Cu₅Rh₂ (C2/c) was studied in r2SCAN, where its average partial charge on rhodium by Bader partitioning equals -0.29 e and its average partial charge on copper by Bader partitioning equals 0.12 e.